Computed values

WC predicts that YSc₂InN₄ (space group Cmmm) (+0.5% (001) biaxial strain) has a volume of 12.4 Å³/atom.